Calculated properties

Within rev-vdW-DF2, BH₂OC(CH₃)(CHC(CH₃)(O))(ads) on Cu(111) is found to have a nearest-neighbour B_ads–Cu_surf distance of 2.20 Å, a nearest-neighbour H_ads–Cu_surf distance of 1.81 Å, a nearest-neighbour O_ads–Cu_surf distance of 2.03 Å, a length of the longest B-H bond within the adsorbed species of 1.26 Å, a length of the B–O bond in the adsorbed state of 1.45 Å and a length of the longest O-C bond within the adsorbed species of 1.33 Å.